{"compound": "Mo3Si", "space_group": "Pm-3n", "system": "S trapped at a vacancy of Si, S next to 12 Mo", "method": "r2SCAN+rVV10 on rescaled r2SCAN geometries", "remark": "not checked against measurements", "binding energy of interstitial S to the vacancy (positive if they attract, without zero-point energy) [eV]": 7.06, "binding energy of interstitial S to the vacancy (positive if they attract, with zero-point energy from r2SCAN) [eV]": 7.11}